Calculated properties

HfV₃B₄ (space group Pmm2) by r2SCAN => closest B–B contact distance 1.77 Å, shortest V–B distance 2.23 Å, shortest Hf–B distance 2.40 Å
Cs₄Rb₃AgCl₈ (space group C2/m) by r2SCAN+rVV10 => shortest Ag–Cl distance 2.88 Å, shortest Rb–Cl distance 3.21 Å, shortest Cs–Cl distance 3.37 Å
Ba3Fe2ScO8 (space group P2/c) by r2SCAN+U => shortest Fe–O distance 1.78 Å, shortest Sc–O distance 2.10 Å, shortest Ba–O distance 2.49 Å
HfZrSb (space group I4/mmm) by r2SCAN => shortest Hf–Sb distance 2.89 Å, closest Zr–Zr contact distance 2.92 Å